r²SCAN+rVV10 with HSE06 band edges predicts that the RuO$_{2}$(101)/monoclinic ZrO$_{2}$(110) interface (remark: this method failed a lab check: a barrier's change between two metals on one substrate) has an n-type Schottky barrier of 2.80 eV and a p-type Schottky barrier of 2.40 eV.
r²SCAN+rVV10 gives MoSi$_{2}$(101)/As$_{2}$Se$_{3}$(010) a shortest distance across the interface of 2.26 Å and a potential step due to the interface dipole of 0.310 eV.